Calculated properties

| Compound | Symmetry | System | Functional | Work function [eV] |
|---|---|---|---|---|
| (1 1 0) Nb1 Re1 S2 Te2 surface | Imm2 | 5.1 Å film | GGA-PBEsol | 4.88 |
| (0001) Ag2 Pt7 surface | P-31m | 13.8 Å film | r2SCAN+SOC | 5.72 |
| (1 1 0) Co3 Mn4 Ni1 surface | P4/mmm | 8.0 Å film | r²SCAN | 4.32 |
| Se2 W1 | - | substitutional Sc impurity at the W site in a sheet, 14.3% Sc | r²SCAN | 5.36 |